We ran a collision-limit estimate on CCSD(T)//PBE0-D3(BJ) on the gas-phase reaction [AlCl2(OiPr)]2 → 2 AlCl2(OiPr) (remark: not checked against measurements) and found that its log₁₀ of the upper-bound high-pressure-limit rate coefficient in s⁻¹ at 200 °C is -13.0, its log₁₀ of the upper-bound high-pressure-limit rate coefficient in s⁻¹ at 300 °C is -7.1 and its log₁₀ of the upper-bound high-pressure-limit rate coefficient in s⁻¹ at 400 °C is -3.0. We ran a collision-limit estimate on PBE0-D3(BJ) on the gas-phase reaction [Mg(SiH3)2]2 → 2 Mg(SiH3)2 (remark: not checked against measurements) and found that its log₁₀ of the upper-bound high-pressure-limit rate coefficient in s⁻¹ at 200 °C is 8.4, its log₁₀ of the upper-bound high-pressure-limit rate coefficient in s⁻¹ at 300 °C is 10.2 and its log₁₀ of the upper-bound high-pressure-limit rate coefficient in s⁻¹ at 400 °C is 11.5. We ran a collision-limit estimate on r2SCAN-D4//PBE0-D3(BJ) on the gas-phase reaction SnMeCl3 → SnMeCl2 + Cl (remark: not checked against measurements) and found that its log₁₀ of the upper-bound high-pressure-limit rate coefficient in s⁻¹ at 200 °C is -22.4, its log₁₀ of the upper-bound high-pressure-limit rate coefficient in s⁻¹ at 300 °C is -15.5 and its log₁₀ of the upper-bound high-pressure-limit rate coefficient in s⁻¹ at 400 °C is -10.6. When the gas-phase reaction Pt(guan)2 → Pt(guan) + guan (guan: N,N'-diisopropyl-2-dimethylamidoguanidinato) is calculated with a collision-limit estimate on PBE0-D3(BJ) (remark: not checked against measurements), the log₁₀ of the upper-bound high-pressure-limit rate coefficient in s⁻¹ at 200 °C is -27.0, the log₁₀ of the upper-bound high-pressure-limit rate coefficient in s⁻¹ at 300 °C is -18.4 and the log₁₀ of the upper-bound high-pressure-limit rate coefficient in s⁻¹ at 400 °C is -12.3. We ran a collision-limit estimate on r2SCAN-D4//PBE0-D3(BJ) on the gas-phase reaction GeCl3(OiPr) → GeCl3 + OiPr (remark: not checked against measurements) and found that its log₁₀ of the upper-bound high-pressure-limit rate coefficient in s⁻¹ at 200 °C is -17.3, its log₁₀ of the upper-bound high-pressure-limit rate coefficient in s⁻¹ at 300 °C is -10.8 and its log₁₀ of the upper-bound high-pressure-limit rate coefficient in s⁻¹ at 400 °C is -6.3. We ran a collision-limit estimate on CCSD(T)//PBE0-D3(BJ) on the gas-phase reaction WCp(CO)2(NO) → WCp(CO)(NO) + CO (remark: not checked against measurements; a ground state's spin is unsure) and found that its log₁₀ of the upper-bound high-pressure-limit rate coefficient in s⁻¹ at 200 °C is -8.3, its log₁₀ of the upper-bound high-pressure-limit rate coefficient in s⁻¹ at 300 °C is -3.6 and its log₁₀ of the upper-bound high-pressure-limit rate coefficient in s⁻¹ at 400 °C is -0.4. We ran a collision-limit estimate on r2SCAN-D4//PBE0-D3(BJ) on the gas-phase reaction CoCl2(NH2Me) → CoCl2 + MeNH2 (remark: not checked against measurements) and found that its log₁₀ of the upper-bound high-pressure-limit rate coefficient in s⁻¹ at 200 °C is 3.6, its log₁₀ of the upper-bound high-pressure-limit rate coefficient in s⁻¹ at 300 °C is 5.9 and its log₁₀ of the upper-bound high-pressure-limit rate coefficient in s⁻¹ at 400 °C is 7.5. When the gas-phase reaction SnMe3(CH2SiMe3) → SnMe3 + CH2SiMe3 is calculated with a collision-limit estimate on PBE0-D3(BJ) (remark: not checked against measurements), the log₁₀ of the upper-bound high-pressure-limit rate coefficient in s⁻¹ at 200 °C is -11.6, the log₁₀ of the upper-bound high-pressure-limit rate coefficient in s⁻¹ at 300 °C is -6.0 and the log₁₀ of the upper-bound high-pressure-limit rate coefficient in s⁻¹ at 400 °C is -2.2.